First-principles data

Q: What does transition-state theory on r²SCAN+rVV10 give for the etch step (*O)SiF3 + H(g) → *OH + SiF3(g) (H• breaking the last Si-O back bond, from the O side; once the site has reacted with 2 HF) on α-cristobalite SiO2(101) with a surface fluorine density of 4.9 nm⁻² (1.63 nm² supercell) (remark: this method missed its lab check on barriers; a lower path may exist; semilocal DFT tends to lower or remove radicals' barriers)?
A: The log10 of the reaction rate per free site in s⁻¹ from the gas phase at 1 Torr and 25 °C is -20.6, the log10 of the reaction rate per free site in s⁻¹ from the gas phase at 1 Torr and 250 °C is -9.5 and the log10 of the reaction rate per free site in s⁻¹ from the gas phase at 1 Torr and 600 °C is -3.6.

Task: estimate the transition-state theory on HSE06-D3(BJ)//r²SCAN+rVV10 result for the etch step (*Si)2(*SiH)GeH + Cl2(g) → (*Si)2GeHCl + *SiHCl (Cl2 breaking the Ge-Si dimer bond) on Si0.5Ge0.5(100)-(2×1), with one H on each dimer atom (at a site where one Ge atom starts bonded to H at 1.54, Si at 2.40, Si at 2.41, Si at 2.44 Å, 1.22 nm² cell) (remark: r2SCAN+rVV10 missed its lab check on barriers; a lower path may exist; one random arrangement of the alloy).
Answer: log10 of the reaction rate per free site (s⁻¹) from the gas at 1 Torr and 25 °C -1.9, log10 of the reaction rate per free site (s⁻¹) from the gas at 1 Torr and 250 °C 0.2, log10 of the reaction rate per free site (s⁻¹) from the gas at 1 Torr and 600 °C 1.5, log10 k_ads→TS (s⁻¹) at 25 °C, adsorbed state as reactant 3.9, log10 k_ads→TS (s⁻¹) at 250 °C, adsorbed state as reactant 7.6 and log10 k_ads→TS (s⁻¹) at 600 °C, adsorbed state as reactant 9.5